## amorphous SiO<sub>2</sub> with 4.1 OH/nm², reaction O-H* + WF6 → O-WF5* + HF at a full inhibitor layer of acetic acid (bound by AcOH + OH* → C2H3O2* + H2O; 3.4 per nm²), less one molecule per cell,, surface cell area 1.45 nm², p = 10 Pa
transition-state theory on optB88-vdW//r²SCAN+rVV10 results
remark: not checked against measurements; one patch of a glass that a learned potential made; the slab has a lower form; with estimated vibrations
Arrhenius activation energy of the reaction from the adsorbed state at 400 °C: 0.87 eV
log10 of the first-order rate constant for reaction of the adsorbed species, in s⁻¹, at 400 °C: 5.4
log10 of the reverse rate constant in s⁻¹ at 400 °C: 6.2
log10 of the reaction probability per surface collision at 400 °C: -7.2

## disordered RuO2 layer on Ru(0001), with 3.8 OH per nm² (a model of ruthenium's native oxide), reaction O-H* + HfCl4 → O-HfCl3* + HCl at a full inhibitor layer of (dimethylamino)trimethylsilane (bound by SiMe3(NMe2) + H* → SiC3H9* + C2H7N; 2.5 per nm²), 1.57 nm² cell, gas at 10 Pa
transition-state theory on optB88-vdW//r²SCAN+rVV10 results
remark: not checked against measurements; from a constrained structure, not a true saddle; its electronic state is in doubt; one patch of a glass that a learned potential made; other bonds change too; the inhibitors move aside, over an unknown barrier; the top may be a constrained point on the way into the layer; with estimated vibrations
Arrhenius activation energy of the reaction from the adsorbed state at 250 °C: 0.93 eV
log10 of the first-order rate constant for reaction of the adsorbed species, in s⁻¹, at 250 °C: 3.1
log10 of the reaction probability per surface collision at 250 °C: -11.3

## amorphous Si<sub>3</sub>N<sub>4</sub> surface with 4.3 NH<sub>2</sub> nm⁻² and 4.3 NH nm⁻², reaction NH2* + HexSH → C6H13S* + NH3 (HexSH = hexanethiol), surface cell area 1.16 nm², p = 10 Pa
transition-state theory on r²SCAN+rVV10 results
remark: this method missed its lab check on sticking probabilities; a higher saddle may lie on the way; its edge-sharing tetrahedra may be unusually reactive; one patch of a glass that a learned potential made; the slab has a lower form
Arrhenius activation energy of the reaction from the adsorbed state at 250 °C: 1.04 eV
log10 of the forward prefactor in s⁻¹ at 250 °C, with the adsorbed state as the initial state: 11.5
log10 of the first-order rate constant for reaction of the adsorbed species, in s⁻¹, at 250 °C: 1.5
log10 of the reverse rate constant in s⁻¹ at 250 °C: 10.6
log10 of the reaction probability per surface collision at 250 °C: -9.1

## Mo(110) (clean surface), reaction Ru(C6H6)(chd) → Ru(C6H6)* + chd* (Ru(C6H6)(chd) = (benzene)(1,3-cyclohexadiene)ruthenium), surface cell area 1.12 nm², p = 10 Pa
transition-state theory on r²SCAN+rVV10 results
remark: this method missed its lab check on sticking probabilities; crowded by its periodic images; from a constrained structure, not a true saddle; the adsorbed molecule has a nearly broken bond; with estimated vibrations
Arrhenius activation energy of the reaction from the adsorbed state at 250 °C: 0.82 eV
log10 of the forward prefactor in s⁻¹ at 250 °C, with the adsorbed state as the initial state: 13.0
log10 of the first-order rate constant for reaction of the adsorbed species, in s⁻¹, at 250 °C: 5.1
log10 of the forward turnover frequency in s⁻¹ at 250 °C, neglecting the reverse reaction: 4.1

## amorphous HfO<sub>2</sub> with 6.7 OH/nm², reaction O-H* + Ru(EtCp)2 → O-Ru(EtCp)* + EtCpH (Ru(EtCp)2 = bis(ethylcyclopentadienyl)ruthenium) at a full inhibitor layer of butanethiol (bound by BuSH + OH* → C4H9S* + H2O; 3.3 per nm²), surface cell area 1.19 nm², p = 10 Pa
transition-state theory on HSE06-D3(BJ)//r²SCAN+rVV10 results
remark: not checked against measurements; from a constrained structure, not a true saddle; one patch of a glass that a learned potential made; with estimated vibrations
Arrhenius activation energy of the reaction from the adsorbed state at 250 °C: 1.85 eV
log10 of the first-order rate constant for reaction of the adsorbed species, in s⁻¹, at 250 °C: -5.3
log10 of the reverse rate constant in s⁻¹ at 250 °C: 9.5
log10 of the reaction probability per surface collision at 250 °C: -16.7

## pristine TiN(100), reaction HfCl4 → HfCl3* + Cl* at a full inhibitor layer of butanethiol (bound by BuSH → C4H9S* + ½ H2; 5.6 per nm²), surface cell area 1.78 nm², p = 10 Pa
transition-state theory on r²SCAN+rVV10 results
remark: not checked against measurements; from a constrained structure, not a true saddle; the inhibitors move aside, over an unknown barrier; the reference layer relaxed to a lower form; the top may be a constrained point on the way into the layer; with estimated vibrations
Arrhenius activation energy of the reaction from the adsorbed state at 250 °C: 2.46 eV
log10 of the forward prefactor in s⁻¹ at 250 °C, with the adsorbed state as the initial state: 11.6
log10 of the first-order rate constant for reaction of the adsorbed species, in s⁻¹, at 250 °C: -12.1
log10 of the reaction probability per surface collision at 250 °C: -26.5

## amorphous WO<sub>3</sub> slab with a surface OH density of 4.1 per nm², modeling the native oxide on tungsten, reaction O-H* + MoO2Cl2 → O-MoO2Cl* + HCl at a full inhibitor layer of (dimethylamino)trimethylsilane (bound by SiMe3(NMe2) + H* → SiC3H9* + C2H7N; 2.7 per nm²), surface cell area 1.46 nm², p = 10 Pa
transition-state theory on ωB97M-V//r²SCAN+rVV10 results
remark: not checked against measurements; from a constrained structure, not a true saddle; one patch of a glass that a learned potential made; the products lie above the transition state; with estimated vibrations
Arrhenius activation energy of the reaction from the adsorbed state at 400 °C: 1.25 eV
log10 of the first-order rate constant for reaction of the adsorbed species, in s⁻¹, at 400 °C: 2.4
log10 of the reaction probability per surface collision at 400 °C: -11.8

## Ru(0001) (clean surface), reaction SiMe3(NMe2) → C5H14NSi* + H* (by C-H scission; SiMe3(NMe2) = (dimethylamino)trimethylsilane), surface cell area 1.01 nm², p = 10 Pa
transition-state theory on r²SCAN+rVV10 results
remark: this method missed its lab check on sticking probabilities
Arrhenius activation energy of the reaction from the adsorbed state at 250 °C: 0.18 eV
log10 of the forward prefactor in s⁻¹ at 250 °C, with the adsorbed state as the initial state: 12.0
log10 of the first-order rate constant for reaction of the adsorbed species, in s⁻¹, at 250 °C: 10.2
log10 of the reverse rate constant in s⁻¹ at 250 °C: 2.9
log10 of the reaction probability per surface collision at 250 °C: 0.0

## amorphous Al2O3 with 7.2 OH per nm², reaction [C4H12NSi]* + Mo(MeCp)(CO)2(NO) → [C4H12NSi]Mo(MeCp)(CO)(NO)* + CO (Mo(MeCp)(CO)2(NO) = dicarbonyl(methylcyclopentadienyl)(nitrosyl)molybdenum) at a full inhibitor layer of bis(dimethylamino)dimethylsilane (bound by SiMe2(NMe2)2 + H* → SiC4H12N* + C2H7N; 1.8 per nm²), 1.11 nm² cell, gas at 10 Pa
transition-state theory on optB88-vdW//r²SCAN+rVV10 results
remark: not checked against measurements; an unconfirmed saddle; one patch of a glass that a learned potential made; the slab has a lower form; with estimated vibrations
Arrhenius activation energy of the reaction from the adsorbed state at 250 °C: 1.95 eV
log10 of the first-order rate constant for reaction of the adsorbed species, in s⁻¹, at 250 °C: -7.5
log10 of the reverse rate constant in s⁻¹ at 250 °C: 5.9
log10 of the reaction probability per surface collision at 250 °C: -18.4

## Cu(111) (clean surface), reaction [C6H5N]H* + SiH3(NiPr2) → [C6H5N]SiH3* + HNiPr2 (SiH3(NiPr2) = (diisopropylamino)silane) at a full inhibitor layer of aniline (bound by aniline → C6H6N* + ½ H2; 5.4 per nm²), less one molecule per cell,, surface cell area 1.48 nm², p = 10 Pa
transition-state theory on optB88-vdW//r²SCAN+rVV10 results
remark: not checked against measurements; a higher saddle may lie on the way; an unconfirmed saddle; other bonds change too; with estimated vibrations
Arrhenius activation energy of the reaction from the adsorbed state at 250 °C: 1.90 eV
log10 of the first-order rate constant for reaction of the adsorbed species, in s⁻¹, at 250 °C: -5.9
log10 of the reverse rate constant in s⁻¹ at 250 °C: 8.9
log10 of the reaction probability per surface collision at 250 °C: -19.2

## amorphous Ta2O5 with 4.7 OH per nm², reaction O-H* + Hf(NMe2)4 → O-Hf(NMe2)3* + HNMe2 (Hf(NMe2)4 = tetrakis(dimethylamido)hafnium) at a full inhibitor layer of bis(dimethylamino)dimethylsilane (bound by SiMe2(NMe2)2 + H* → SiC4H12N* + C2H7N; 3.1 per nm²), less one molecule per cell,, 1.27 nm² cell, gas at 10 Pa
transition-state theory on r²SCAN+rVV10 results
remark: not checked against measurements; from a constrained structure, not a true saddle; one patch of a glass that a learned potential made; the slab has a lower form; with estimated vibrations
Arrhenius activation energy of the reaction from the adsorbed state at 250 °C: 0.37 eV
log10 of the forward prefactor in s⁻¹ at 250 °C, with the adsorbed state as the initial state: 8.5
log10 of the first-order rate constant for reaction of the adsorbed species, in s⁻¹, at 250 °C: 4.9
log10 of the reverse rate constant in s⁻¹ at 250 °C: 4.8
log10 of the reaction probability per surface collision at 250 °C: -6.1

## W(110) (clean surface), reaction [C2H5O]* + HfCp2Me2 → Me* + [C2H5O]Hf(C5H5)2Me (HfCp2Me2 = bis(cyclopentadienyl)dimethylhafnium) at a full inhibitor layer of ethanol (bound by EtOH → C2H5O* + ½ H2; 6.7 per nm²), less one molecule per cell,, surface cell area 1.48 nm², p = 10 Pa
transition-state theory on rev-vdW-DF2//r²SCAN+rVV10 results
remark: not checked against measurements; a higher saddle may lie on the way; an inhibitor lifts off the surface, over an unknown barrier; from a constrained structure, not a true saddle; includes a rearrangement of the surface; the reference layer relaxed to a lower form; the top may be a constrained point on the way into the layer; with estimated vibrations
Arrhenius activation energy of the reaction from the adsorbed state at 250 °C: 2.18 eV
log10 of the first-order rate constant for reaction of the adsorbed species, in s⁻¹, at 250 °C: -11.0
log10 of the reverse rate constant in s⁻¹ at 250 °C: -11.6
log10 of the reaction probability per surface collision at 250 °C: -24.5

## Si0.5Ge0.5(100), with OH on each dimer's Si and H on its Ge, on alternate sides of the row, reaction OH* + BuSH → SBu* + H2O (BuSH = butanethiol), surface cell area 1.22 nm², p = 10 Pa
transition-state theory on r²SCAN+rVV10 results
remark: this method missed its lab check on sticking probabilities; one random arrangement of the alloy; with estimated vibrations
Arrhenius activation energy of the reaction from the adsorbed state at 250 °C: 1.34 eV
log10 of the forward prefactor in s⁻¹ at 250 °C, with the adsorbed state as the initial state: 11.6
log10 of the first-order rate constant for reaction of the adsorbed species, in s⁻¹, at 250 °C: -1.4
log10 of the reverse rate constant in s⁻¹ at 250 °C: 1.2
log10 of the reaction probability per surface collision at 250 °C: -13.1